DFT results

rev-vdW-DF2 predicts that atomic oxygen adsorbed on the Ru(0001) surface with 1.9 preadsorbed acetylacetonate ligands per nm² (1.59 nm² cell, acac: acetylacetonate) has a net Bader charge on the adsorbate of -0.88 e, a work function change on adsorption of 0.08 eV and a highest harmonic wavenumber of the adsorbate of 459 cm-1.